LAK ΔSCF on r2SCAN geometries run on amorphous indium-zinc oxide (1:5 In:Zn), O atom (neighbours Zn at 1.92 Å (which has 4 O), Zn at 1.94 Å (4 O), Zn at 1.96 Å (4 O), Zn at 2.02 Å (4 O)), defect-free, quenched sample 2 (remark: not checked against measurements; a learned potential made the glass) finished: core-electron binding energy shift ΔCEBE of O 1s from the O mean in the defect-free film = 0.21 eV